DFT results

PBEsol+D3 predicts that CuGaCl4 in Cmmm (under 8 GPa) has a CBM effective mass of 0.32 m0.

DFT (LDA) predicts that SnGeSSe in Pmc21 (remark: doubtful) has a CBM effective mass of 0.18 m0.

rev-vdW-DF2 predicts that W2SSeTe2 in P3m1 (at 0.5 GPa) has a CBM effective mass of 0.48 m0.

DFT-PBE gives YLuO3 in P3m1 ((0001) in-plane biaxial strain of -3%) a CBM effective mass of 0.51 m0.

DFT-PBEsol gives KCuTiN2 in P-4m2 ((001) in-plane biaxial strain of +0.5%) a CBM effective mass of 0.45 m0.

DFT-PBE predicts that Tl6TeO6 in R-3 has a CBM effective mass of 0.46 m0.

DFT-PBEsol gives Ti2GeSiO8 in C2/m a CBM effective mass of 0.66 m0.

DFT-PBEsol predicts that potassium arsenite in R-3m has a CBM effective mass of 0.35 m0.

SCAN predicts that ordered Ge0.1Si0.9 in R3m has a CBM effective mass of 0.27 m0.

DFT-PBE predicts that Li2TaNbO6 in R-3 has a CBM effective mass of 0.63 m0.

DFT-r2SCAN gives YLaSiGeO7 in P1 ((010) in-plane biaxial strain of +1.2%) a CBM effective mass of 0.51 m0.

DFT-PBEsol gives Hg2CrO4 in C2/c a CBM effective mass of 0.69 m0.

DFT-PBE gives a 2D sheet of ZnPb2O3 a CBM effective mass of 0.46 m0.

DFT-PBEsol predicts that a 2D sheet of ordered MoSe0.5S1.5 has a CBM effective mass of 0.51 m0.

DFT-PBE gives YScAlN3 in P3m1 (+0.8% uniaxial strain along [1-100]) (remark: doubtful) a CBM effective mass of 0.30 m0.

PW91 gives CdMnTe2 in P3m1 (remark: not the ground state; doubtful: the gap is so narrow that the bands may be inverted) a CBM effective mass of 1.25 m0.

DFT (LDA) gives GaAlAs2 in P3m1 (on the lattice of GaAlP2) a CBM effective mass of 0.29 m0.

RPBE gives RbLiBa2Cl6 in P4/mmm (at 3 GPa) a CBM effective mass of 0.59 m0.

rev-vdW-DF2 gives a 2D sheet of ordered PtS0.5Se1.5 (remark: doubtful) a CBM effective mass of 0.35 m0.

revTPSS predicts that ordered In0.5Al0.5Sb in P-4m2 ((110) in-plane biaxial strain of +2%) has a CBM effective mass of 0.04 m0.

WC predicts that Cs4BiTaCl12 in R-3m (remark: doubtful) has a CBM effective mass of 4.19 m0.

DFT-PBEsol gives AgSeVO5 in Pbcm ((100) in-plane biaxial strain of -1.5%) (remark: doubtful) a CBM effective mass of 0.85 m0.

DFT (LDA) predicts that K2TaNbO6 in R3m (remark: doubtful) has a CBM effective mass of 0.49 m0.

DFT (LDA) gives ZnSnO2 in P4mm a CBM effective mass of 0.47 m0.